Computed values

Crystal	Symmetry	Case	Functional	Result
Hf4CO3	Pm-3m	-	HSE06	lowest ω_opt(Γ) (< 0 if imaginary) -229.6 cm-1
trigonal Ag1 Ti1	#164	2 + 2 superlattice	PBEsol	calculated density 7.743 g/cm^3; mean nearest-neighbour (NN) spacing 2.804 Å; unit-cell edge length a 2.889 Å; cell parameter along the c axis 9.240 Å; average distance d_avg from Ti to the 12 nearest atoms 2.846 Å; average distance d_avg from Ag to the 12 nearest atoms 2.893 Å